Calculated properties

Task: estimate the r2SCAN+U result for Ni₃PtO₂(BO₃)₂ (C2/m, No. 12) (at 600 K).
Answer: phonon frequency below which 50% of the heat is carried for a grain size of 100 nm 109 cm⁻¹ and phonon frequency below which 90% of the heat is carried for a grain size of 100 nm 225 cm⁻¹

Task: estimate the r2SCAN+rVV10 result for GeTeSe (P21/m) (at 600 K).
Answer: phonon frequency below which 50% of the heat is carried for a grain size of 100 nm 39 cm⁻¹ and phonon frequency below which 90% of the heat is carried for a grain size of 100 nm 106 cm⁻¹

Q: What does r2SCAN+rVV10 give for Ba₂SrBi₂ (P-3m1, No. 164) (at 600 K)?
A: The phonon frequency below which 50% of the heat is carried for a grain size of 100 nm is 29 cm⁻¹ and the phonon frequency below which 90% of the heat is carried for a grain size of 100 nm is 74 cm⁻¹.

Task: estimate the r2SCAN result for dolomite-type SrMg(CO₃)₂ (at 300 K).
Answer: phonon frequency below which 50% of the heat is carried for a grain size of 100 nm 72 cm⁻¹ and phonon frequency below which 90% of the heat is carried for a grain size of 100 nm 250 cm⁻¹